r2SCAN+DMFT at 600 K, paramagnetic gives AlVO(BO3) (P21/c) a largest equal-time local moment along one axis in DMFT of 3.01 μ_B, a largest long-lived local moment along one axis in paramagnetic DMFT of 2.94 μ_B and a paramagnetic bandgap E_g calculated with DMFT of 3.5 eV.
r2SCAN+U predicts that CaCuO2 (Cmmm, orthorhombic) has a net spin moment of 0.00 μB/atom.